First-principles data

## Sr4HfTiNb2O12 (space group I4/mmm)
DFT (PBEsol) results
remark: doubtful: the cell and its end members may not have kept one structure
energy of mixing ΔE_mix (reference states: Sr2TiNbO6 and Sr2HfNbO6, both in space group P4/mmm): -0.802 meV/atom